1. LiBO2 (I-42d), O vacancy: HSE06 (remark: further charges may be stable) transition level above valence band (+2/0) 4.31 eV, transition level below conduction band (+2/0) 4.90 eV
2. ordered SrZr0.5Ti0.5O3 (001) surface (I4/m), ZrTiO4-terminated, with Sr2O2 beneath, from the bulk band edges: r2SCAN electron affinity 2.9 eV
3. monoclinic ZrO2 (P21/c), Si on Zr's site next to Ti on Zr's site: HSE06 (remark: the host may rearrange around Si_Zr–Ti_Zr(+3); shallow levels aren't counted) highest stable charge 3 e
4. LiAuF4 (lithium tetrafluoroaurate) (C2/c), F_i: HSE06 transition level above valence band (+1/0) 0.82 eV, transition level below conduction band (+1/0) 3.52 eV, transition level above valence band (0/-1) 2.19 eV, transition level below conduction band (0/-1) 2.15 eV
5. L12 Pb3Na (100) surface, terminated by a half layer of NaPb, with 2 Pb beneath: r2SCAN tensile surface stress averaged over directions 0.4 N/m
6. antifluorite dilithium oxide (331) surface, Li-terminated, with O beneath: r2SCAN outer atoms move out from slab middle (Li) -0.02 Å
7. Li2HfO3 (lithium metahafnate) (C2/c), Cl_O, 8f site at (0.23, 0.42, 0.51), most favorable growth conditions for the defect: r2SCAN with HSE06 band edges formation energy with Fermi level at valence band top (charge +1) -2.72 eV, formation energy with Fermi level at valence band top (charge 0) 2.80 eV, formation energy with Fermi level at valence band top (charge -1) 8.77 eV, formation energy with Fermi level at valence band top (charge -2) 14.85 eV
8. C6H2PO2F5 (P2_1), V_H, 2a position (0.47, 0.0, 0.89), optimal growth conditions for forming this defect: r2SCAN+rVV10 with HSE06 band edges formation energy with Fermi level at valence band top (charge +1) -0.75 eV, formation energy with Fermi level at valence band top (charge 0) 0.98 eV, formation energy with Fermi level at valence band top (charge -1) 3.70 eV